DFT results

Li2Sn3GeTe6 (C2/m) / DFT (PBEsol) / ΔHf: -0.40 eV/atom
Rh8Ga (#139) / optPBE-vdW / mean density of states in a window of roughly ±0.2 eV centred on EF: 1.572 states/eV per atom
vacancy-ordered double perovskite cesium platinum iodide, +1.5% (111) biaxial strain, out-of-plane dimension fixed / DFT (r2SCAN) / CBM effective mass: 0.44 mₑ
Ge3Si2C (#156), -1.5% strain applied along the [0001] axis / DFT (r2SCAN) / a: 3.702 Å / unit-cell parameter c: 18.21 Å / mass density: 4.395 g/cm^3 / mean nearest-neighbour distance: 2.181 Å / smallest first-neighbour distance of germanium: 2.007 Å / largest Ge–ligand distance in the first coordination shell: 2.427 Å